First-principles data

NiY<sub>6</sub>Si<sub>2</sub>S<sub>14</sub> (P3) by r2SCAN meta-GGA => energy above the convex hull 0.0 meV atom⁻¹, E<sub>coh</sub> per atom 5.31 eV atom⁻¹, density 3.85 g cm⁻³
Pt<sub>2</sub>Pd<sub>3</sub>Ni<sub>3</sub> (Immm) by r2SCAN meta-GGA => nearest-neighbour bond length d(Ni–Pd) 2.60 Å, nearest-neighbour bond length d(Ni–Pt) 2.64 Å
Pd2SnO6 (C2/m) by r2SCAN+rVV10 => per-atom electron population of the occupied Pd(4d) states 7.9, centre of gravity of the occupied Pd 4d states with respect to the top of the valence band -3.51 eV, per-atom electron population of the occupied Sn(5s) states 0.7, centre of gravity of the occupied Sn 5s states with respect to the top of the valence band -6.21 eV, per-atom electron population of the occupied Sn(5p) states 0.8, centre of gravity of the occupied Sn 5p states with respect to the top of the valence band -4.07 eV
Sn<sub>2</sub>OF<sub>2</sub> (P4<sub>2</sub>/nmc) by r2SCAN shifted to the HSE06 gap => n(E ⊥ c) at 589 nm 2.27, index of refraction along c at a wavelength of 589 nm 2.28